Simulation summary

formula; case; method; remark; result
reaction MoO(C₂H₅)Cl₂* + H* → MoOCl₂* + C₂H₆* on the Mo(110) surface; -; optB88-vdW//rev-vdW-DF2; this method puts whole depositions too far uphill; reaction energy (each species adsorbed separately) 0.34 eV
uncovered (110) face of tungsten; "Mo atom (in Cl2MoO; bonded to O and 2 Cl, and to 2 W of the surface) of the adsorbed product of the step MoO2Cl2 → MoOCl2* + O*, surface concentration Γ = 0.88 nm⁻²"; RPBE ΔSCF on r2SCAN+rVV10 geometries; "its lab check passed, but had no case like this; its calibration, in a metal, may not carry over; the product may have lower forms; less sure for a transition metal in a compound"; core-level Mo 3d5/2 binding energy (from the Fermi level, calibrated to one measured line) 227.92 eV
A-type lanthanum oxide; In_La–V_La, in the energetically most favorable arrangement on its migration route; r²SCAN; "a rival form or path lies close; an unsure charge correction; not checked against measurements"; "relaxation volume (charge -3, Fermi level at the valence band top) 3.6 Å³; relaxation volume (charge -3, Fermi level at the conduction band bottom) 2.7 Å³"
NiAl(110) (clean surface); F atom (bonded to Al of the surface) of reacted SF4 (split into S (on Al and Ni), 2 × F (on Al and Ni) and 2 × F (on Al)), surface concentration Γ = 1.08 nm⁻²; r2SCAN ΔSCF on r2SCAN+rVV10 geometries; "not checked against measurements; other products may be lower"; "core-level F 1s binding-energy shift (relative to F bonded to S in gaseous SF4, the mean over its unlike such atoms, after adding the adsorbate-free surface's work function) -5.05 eV; initial-state part of the F 1s shift (relative to F bonded to S in gaseous SF4, the mean over its unlike such atoms, after adding the adsorbate-free surface's work function) -1.98 eV; final-state (screening) part of the F 1s shift (relative to F bonded to S in gaseous SF4, the mean over its unlike such atoms, after adding the adsorbate-free surface's work function) -3.07 eV"